{"compound": "low-density a-InGaZnO4 model with ρ = 5.24 g·cm⁻³", "system": "Ga atom (neighbours O at 1.81, 1.83, 1.84 and 1.90 Å; nearest metal Zn at 2.74 Å), non-defective cell, melt-quench realization 4", "method": "HSE06 ΔSCF on r2SCAN geometries", "remark": "not checked against measurements; a learned potential made the glass", "ΔEB(Ga 2p) with respect to the pristine-film Ga average [eV]": -0.35}